LDA gives rutile TiO<sub>2</sub> with 1 Nd_Ti and 1 H_i per 16-f.u. cell (most stable configuration found, cell and ions fully relaxed, P1 symmetry, ideal rutile axes (a ≤ b)) (remark: not checked against measurements; the rutile cell is partly reconstructed; the rutile cell can't hold a distortion that may lower it) a lattice constant a of 4.539 Å, a lattice constant b of 4.631 Å, a lattice constant c of 2.976 Å, a volume per formula unit of 31.27 Å³ and a largest deviation of a cell angle from 90° of 0.8 degrees.
r2SCAN+rVV10 predicts that (Zn, Hf) co-doped layered hexagonal AlN with 16.7% Zn and 16.7% Hf on the cation sites, layers held flat (epitaxially strained to the (0001) plane of the wurtzite phase at -3% biaxial strain, single Al<sub>32</sub>Zn<sub>8</sub>Hf<sub>8</sub>N<sub>48</sub> SQS) (remark: not checked against measurements) has a lattice constant a of 3.117 Å and a lattice constant c of 5.031 Å.
LDA predicts that (Mg, Sn) co-doped layered hexagonal GaN with 25% Mg and 25% Sn on the cation sites, layers held flat (fully relaxed Ga<sub>24</sub>Mg<sub>12</sub>Sn<sub>12</sub>N<sub>48</sub> supercell, one special quasi-random structure) (remark: not checked against measurements) has a lattice constant a of 3.454 Å and a lattice constant c of 4.582 Å.
r2SCAN+rVV10 gives Pca2₁ Hf<sub>0.5</sub>Zr<sub>0.5</sub>O<sub>2</sub> with Ba on 3.12% and W on 3.12% of the cation sites (fully relaxed Hf<sub>15</sub>Zr<sub>15</sub>BaWO<sub>64</sub> supercell, one special quasi-random structure) (remark: not checked against measurements) a lattice constant a of 5.275 Å, a lattice constant b of 5.066 Å and a lattice constant c of 5.091 Å.
LDA gives polar orthorhombic (Pca21) ZrO<sub>2</sub> with Al on 12.5% of the cation sites and compensating vacancies on 3.12% of the O sites ((001) film, biaxial strain ε = -2%, one quasi-random cation arrangement in a Zr<sub>28</sub>Al<sub>4</sub>O<sub>62</sub> cell) (remark: not checked against measurements; the polar phase is strongly distorted) a lattice constant a of 5.066 Å, a lattice constant b of 4.884 Å and a lattice constant c of 5.078 Å.
r2SCAN+rVV10 gives the 8-formula-unit BaZrO<sub>3</sub> perovskite supercell with 1 Mg substituted for Ba (stress-free, space group Amm2, pseudocubic axes a ≤ b ≤ c) (remark: not checked against measurements) a lattice constant a of 4.151 Å, a lattice constant b of 4.191 Å, a lattice constant c of 4.191 Å, a volume per formula unit of 72.91 Å³, a mean bond angle at the anions that join octahedra of 166.8 degrees and a largest deviation of a cell angle from 90° of 0.7 degrees.
PBEsol predicts that magnesium-doped ZnS, hexagonal BN-like polymorph with planarity enforced, 33.3% cation-site doping (fully relaxed Zn<sub>32</sub>Mg<sub>16</sub>S<sub>48</sub> supercell, one special quasi-random structure) (remark: not checked against measurements) has a lattice constant a of 4.061 Å and a lattice constant c of 5.508 Å.
r2SCAN+rVV10 gives zinc blende AlN co-doped with 12.5% Li and 12.5% P on the cation sites (fully relaxed Al<sub>36</sub>Li<sub>6</sub>P<sub>6</sub>N<sub>48</sub> supercell, one special quasi-random structure) (remark: not checked against measurements) a lattice constant a of 4.339 Å.